First-principles data

Within DFT-r2SCAN, Si$_{2}$Zr (space group Cmcm) (C49 structure, axes c < a < b, in tension along [001], other stresses relaxed) (remark: past the first instability in r2SCAN) is found to have a spacing of the Si-Si neighbours stretched most by the load at 25% strain in tension of 2.690 angstrom and a spacing of the Si-Si neighbours stretched most by the load at 27.5% strain in tension of 2.752 angstrom.
Within DFT-r2SCAN, the Σ11 (113)[1-10] symmetric tilt grain boundary in fluorite NiSi2 (pulled along its normal at 0 K with the lateral lattice held, 42-site bicrystal 3.8 Å across at its narrowest with boundaries 12 Å apart, 450 eV cutoff, strain counted from the clean bicrystal's length) is found to have a most-stretched Si–Si bond length at peak stress of 3.26 angstrom, a largest pore radius at the highest stress, measured to nuclear positions of 2.3 angstrom and a maximum interatomic lateral slip at the point of maximum stress of 0.2 angstrom.